Computed values

crystal	symmetry	theory	plasma frequency ω<sub>p</sub> [eV]	v<sub>F</sub>,rms [×10⁵ m/s]	ρ·λ [×10⁻¹⁶ Ω m²]	ω<sub>p</sub>,min [eV]	largest intraband plasma frequency [eV]	resistivity–mean free path product along the best axis [×10⁻¹⁶ Ω m²]
TaNb<sub>2</sub>Sn intermetallic	P4/mmm, no. 123	r2SCAN meta-GGA	3.90	3.94	13.7	3.31	4.16	12.4